First-principles data

- TiS3 (P21/m): r²SCAN+rVV10 shear modulus μ 27 GPa, Young modulus 68 GPa
- GaZn2CuS4 (I-42m, tetragonal): r2SCAN meta-GGA shear modulus μ 37 GPa, Young modulus 97 GPa
- Zn17Zr3 (Im-3, cubic): r2SCAN meta-GGA shear modulus μ 62 GPa, Young modulus 154 GPa
- Zr36Cd15In3N19 (P3m1): r2SCAN meta-GGA shear modulus μ 77 GPa, Young modulus 194 GPa
- Ta8Mo4AsSe23 (Cm): r²SCAN+rVV10 shear modulus μ 31 GPa, Young modulus 76 GPa
- SnCd2GeN4 (I-42m, tetragonal): r2SCAN meta-GGA shear modulus μ 59 GPa, Young modulus 157 GPa
- Cs2Rb2Ge4Ta2O15 (C2): DFT (PBEsol) shear modulus μ 24 GPa, Young modulus 61 GPa
- GaInPdYb (Pnma, orthorhombic): r2SCAN meta-GGA shear modulus μ 33 GPa, Young modulus 87 GPa
- Ni3Rh2Pt4Ag2 (R-3m): r2SCAN meta-GGA shear modulus μ 75 GPa, Young modulus 201 GPa
- Al6KCsO4N4 (C222, orthorhombic): r2SCAN meta-GGA shear modulus μ 60 GPa, Young modulus 155 GPa
- purple plague (AuAl2) (Fm-3m): DFT (PBEsol) shear modulus μ 41 GPa, Young modulus 110 GPa
- Sn3Pb7Au3Pt7Zr4Sc3Th3 (R3m, rhombohedral): r²SCAN+rVV10 shear modulus μ 51 GPa, Young modulus 134 GPa